First-principles data

formula, space group, case, functional, remark, result, measured
CsTaO3, Pm-3m, -, LDA, -, average high-frequency dielectric constant 6.372; zero-frequency electronic refractive index (directional average) 2.524; birefringence Δn (ne − no) 0.000, -
Au2 Cs1 K2 Rb1 Sb2, Pm, "-1.5% biaxial strain in (001), no Poisson relaxation", PBEsol, doubtful, average high-frequency dielectric constant 7.819; zero-frequency electronic refractive index (directional average) 2.796, -
As2 Cd1 O7 Zn1, Cc, -, PBEsol, -, average high-frequency dielectric constant 3.893; zero-frequency electronic refractive index (directional average) 1.973, -
Br4 Cs2 I2 Sn1, I4/mmm, -, r2SCAN, doubtful, average high-frequency dielectric constant 3.482; zero-frequency electronic refractive index (directional average) 1.866, -
BeAg2GeS4, I-42m, -, LDA, doubtful, average high-frequency dielectric constant 8.295; zero-frequency electronic refractive index (directional average) 2.880, -
Ba1 Br5 Sb1 Sr3, Imm2, -, r2SCAN+D4, -, average high-frequency dielectric constant 3.858; zero-frequency electronic refractive index (directional average) 1.964, -
B1 Be2 F2 K1 O3, R32, "(10-10) biaxial strain, ε = -2.25%", r2SCAN+D3(BJ), -, average high-frequency dielectric constant 2.178; zero-frequency electronic refractive index (directional average) 1.476, "unstrained B1 Be2 F2 K1 O3 (R32): refractive index 1.487 (at 400 nm, in the basal plane)"
Mg2 P4 Si1 Sn1, I-4, -, AK13, -, average high-frequency dielectric constant 6.636; zero-frequency electronic refractive index (directional average) 2.576, -
As1 Ca1 Mg1 N3, P2_1, -, r2SCAN+D4, -, average high-frequency dielectric constant 4.564; zero-frequency electronic refractive index (directional average) 2.136, -
Al2Ga2GeO8, C2/m, -, r2SCAN+D3(BJ)-ATM, -, average high-frequency dielectric constant 3.298; zero-frequency electronic refractive index (directional average) 1.816, -
K2HfBr6, C2/m, on the lattice of Tl2HfBr6, PBEsol, -, average high-frequency dielectric constant 3.578; zero-frequency electronic refractive index (directional average) 1.892, -
Sr4AsBiO, I4mm, -, r2SCAN+D3(BJ), -, average high-frequency dielectric constant 7.353; zero-frequency electronic refractive index (directional average) 2.712, -
Ba2 O6 Sn1 Zr1, Fm-3m, -, r2SCAN, -, average high-frequency dielectric constant 4.275; zero-frequency electronic refractive index (directional average) 2.068; birefringence Δn (ne − no) 0.000, -
F14 Nb1 Sr2 Ta1, Pm, -, PBEsol, -, average high-frequency dielectric constant 2.559; zero-frequency electronic refractive index (directional average) 1.600, -
Cs2 F4 K1 Tl1, Cm, -, r2SCAN, -, average high-frequency dielectric constant 2.482; zero-frequency electronic refractive index (directional average) 1.575, -
As3 Cs2 Mg4 Na2 P1, I4mm, -, r2SCAN, -, average high-frequency dielectric constant 6.066; zero-frequency electronic refractive index (directional average) 2.463, -
Br6 Ir1 Li1 Rb2, P-3m1, -, PBEsol, -, average high-frequency dielectric constant 3.607; zero-frequency electronic refractive index (directional average) 1.899, -
Au2 K2 Mg1 Se4 Zn1, C222, -, r2SCAN+D3(BJ), -, average high-frequency dielectric constant 5.292; zero-frequency electronic refractive index (directional average) 2.300, -
Ag1 Ba1 S2 Te1 Y1, Cmcm, -, r2SCAN+D3(BJ)-ATM, doubtful, average high-frequency dielectric constant 6.077; zero-frequency electronic refractive index (directional average) 2.465, -
rubidium hexachlorohafnate, R-3, -, r2SCAN+D3(BJ)-ATM, -, average high-frequency dielectric constant 2.834; zero-frequency electronic refractive index (directional average) 1.683; birefringence Δn (ne − no) 0.000, -
BaScGeF, P4/nmm, +2% biaxial strain in the (110) plane, r2SCAN, doubtful, average high-frequency dielectric constant 7.966; zero-frequency electronic refractive index (directional average) 2.822, -
In1 N4 Sc1 Y2, Cmmm, -, r2SCAN, doubtful, average high-frequency dielectric constant 8.576; zero-frequency electronic refractive index (directional average) 2.929, -
YOF, P4/nmm, -, PBEsol, -, average high-frequency dielectric constant 4.038; zero-frequency electronic refractive index (directional average) 2.009; birefringence Δn (ne − no) -0.054, YOF (orthorhombic): refractive index 1.76 (at 589 nm)
As1 N6 Sb1, R3, +1.5% uniaxial deformation along [11-20], r2SCAN, doubtful, average high-frequency dielectric constant 8.995; zero-frequency electronic refractive index (directional average) 2.999, -
Ba2 H2 I2 O1 S1, Cm, -, r2SCAN, -, average high-frequency dielectric constant 3.772; zero-frequency electronic refractive index (directional average) 1.942, -
NaSrAs, F-43m, -, r2SCAN, -, average high-frequency dielectric constant 5.682; zero-frequency electronic refractive index (directional average) 2.384; birefringence Δn (ne − no) 0.000, -
HfSiO4, Pnc2, on the lattice of SiGeO4, r2SCAN, -, average high-frequency dielectric constant 4.043; zero-frequency electronic refractive index (directional average) 2.011, unstrained HfSiO4 (phase not stated): electronic permittivity 3.8
Al1 I6 In1 Na4, C2/m, -, r2SCAN, -, average high-frequency dielectric constant 4.581; zero-frequency electronic refractive index (directional average) 2.140, -
Bi1 F1 Te1, P6_3mc, -, SOGGA, -, average high-frequency dielectric constant 9.367; zero-frequency electronic refractive index (directional average) 3.061, -
Cd2 Mg2 S3 Se1, Cm, -, r2SCAN+D3(BJ), -, average high-frequency dielectric constant 4.639; zero-frequency electronic refractive index (directional average) 2.154, -
Bi2 Na1 O6 Sc1, R3, "+3% biaxial strain in (0001), no Poisson relaxation", N12, doubtful, average high-frequency dielectric constant 6.864; zero-frequency electronic refractive index (directional average) 2.620, -
Rb3WO3F3, R3, -, r2SCAN, -, average high-frequency dielectric constant 2.410; zero-frequency electronic refractive index (directional average) 1.552; birefringence Δn (ne − no) -0.058, -